First-principles data

Crystal, Space group, Theory, First-neighbor distance r(Zr–Co) [Å], First-neighbor distance r(Sc–Co) [Å]
Sc3ZrCo2, "Pmc2_1, orthorhombic", r2SCAN, 2.40, 2.44